[SCAN] orthorhombic Nb2 Se5 [Pbam] (remark: doubtful: the gap is so narrow that the bands may be inverted): hole mass (harmonic mean over directions) = 0.482 m_e
[DFT (LDA)] tetragonal Hf1 O2 [P42/nmc], -3.6% biaxial strain in the (001) plane: energy relative to the unstrained cell = 58.16 meV/atom, mean in-plane stress, positive in tension = -25.69 GPa
[DFT (PBE)] rhombohedral ordered Sc0.5In0.25Al0.25N [R3m]: mean electron mass = 0.44 m_e
[HSE06@PBE] cubic ordered Ge0.5Si0.5O2 [F-43m], on the lattice of SnSiO4: computed band gap = 3.64 eV
[DFT (PBE)] YSe [Fm-3m], on the lattice of YS: computed band gap = 0.00 eV; vs experiment: unstrained YSe (Fm-3m): band gap = 0 eV (a metal, no gap)
[r²SCAN+D3(BJ)] orthorhombic ordered MoSe1.5Te0.5 [Imm2], -1.5% biaxial strain in the (010) plane: volume = 21.2 Å³/atom
[GLLB-SC] InAl3P4 [Pm]: computed band gap = 2.63 eV
[DFT (PBE)] ZnPdO2 [Pmna], -2% biaxial strain in the (010) plane: computed band gap = 0.90 eV